HSE06 ΔSCF predicts that a Si atom (bonded to 3 O at 1.62 to 1.69 Å and 1 Si at 2.48 Å; 1.2 Å from the defect's centre; 3.7 Å into the amorphous SiO2 from the interface) at an O vacancy (charge 0; 2.6 Å into the amorphous SiO2 from the interface) in a stack of SiO₂ layer on the 4H-SiC(11̄00) surface (remark: atoms' shifts narrowly missed their lab check; one small model of the interface; the frozen core made Si's shifts 12% too large in test molecules) has an E_B(Si 2p, with defect) − E_B(Si 2p, same atom without defect) of -0.74 eV.

PBEsol ΔSCF on r2SCAN+rVV10 geometries gives a Zn atom (in C2H5Zn; bonded to C, and to 2 O of the surface) of reacted ZnEt2 (split into C2H6OZn (with OH from the slab, on O) and C2H5 (on Ge)) on dimerized Ge(100) (2×1) fully covered by OH/H pairs, one per dimer, with the OH groups in line along one side of the row (0.78 nm⁻² coverage) (remark: not checked against measurements; other products may be lower) a Zn 2p3/2 CLS relative to Zn with 2 C neighbors in gaseous Zn(C2H5)2 of -1.98 eV.

harmonic transition-state theory on optB88-vdW//rev-vdW-DF2 gives the Co–H bond cleavage CoH* → Co* + H* on the Co/Si-terminated (110) face of CoSi₂ (remark: the same calculation in rev-vdW-DF2 missed its lab check on barriers) a log10(k_1/s⁻¹), forward step, T = 200 °C of 9.8, a log10(k_1/s⁻¹), forward step, T = 300 °C of 10.4, a log10(k_1/s⁻¹), forward step, T = 400 °C of 10.8 and a common logarithm of the rate constant of the back reaction in s⁻¹ per site, at 300 °C and unit coverages of 9.5.

optB88-vdW//rev-vdW-DF2 gives CH₃NC(CH₃)NCH₂ adsorbed on the Al-terminated Ni₂Al₃(101̄1) surface (remark: the same calculation in rev-vdW-DF2 missed its lab check on binding energies) an adsorption free energy in the harmonic approximation at 200 °C and 10 Pa of -2.62 eV, an adsorption free energy in the harmonic approximation at 300 °C and 10 Pa of -2.31 eV and an adsorption free energy in the harmonic approximation at 400 °C and 10 Pa of -2.01 eV.

DFT (r2SCAN) gives an O atom (of a hydroxyl; neighbours Zn at 1.96 Å (which has 4 O), Zn at 1.97 Å (4 O), In at 2.46 Å (5 O); H at 0.973 Å; 0.97 Å from the defect) at interstitial H (charge -1; as a hydroxyl; nearest metals Zn at 2.3 Å, Zn at 2.4 Å, Zn at 2.7 Å, In at 2.7 Å and In at 3.0 Å) in amorphous indium zinc oxide with an atomic In:Zn ratio of 2:1 (remark: not checked against measurements; a learned potential made the glass; it may ionize in a larger cell; metals trap two of the electrons, and in HSE06 such forms are almost never as stable as charge +1; without the cell's charged background, about 0.2 eV higher per unit of positive charge; with the core hole its sign may differ) an initial-state contribution to the O 1s binding energy shift from the average over O atoms in the defect-free film of 1.09 eV and an initial-state ΔBE(O 1s) vs. the same atom without the defect of 1.19 eV.

HSE06 (partly with r2SCAN force constants) + T-matrix and Boltzmann transport gives cadmium incorporated on the silicon sublattice in 4H-carborundum (4H structure, defect on Si_h with net charge +1 and 3 unpaired electrons, carrier scattering not included, 1e20 defects per cm³, mean over crystal directions) (remark: the same calculation in r2SCAN missed its lab check on dopants that give free carriers; the defect's scattering is probably a little low; leaves out scattering by the defect's spin or reorientation; from a small supercell, whose images affect the defect strongly) a suppression of the phonon thermal conductivity at room temperature of 66 % and a Δ(1/κ) at room temperature of 4.1 m K/kW.

r2SCAN with semicore states gives a Ga atom (bonded to 4 O at 1.84 to 1.87 Å) in amorphous indium gallium oxide with an atomic In:Ga ratio of 1:1 (no defects, quench #5) (remark: such values missed their lab check; a learned potential made the glass) a ⁷¹Ga quadrupole coupling C_Q (eQV_zz/h) of -20.6 MHz.

r2SCAN+rVV10//rev-vdW-DF2 predicts that the reaction ZrCpCl* → Zr(Cp)* + Cl* on Si-terminated ZrSi2(021) (axes c < a < b) (remark: this method puts whole depositions too far uphill) has a reaction energy E_rxn, non-interacting separate adsorbates of -0.20 eV.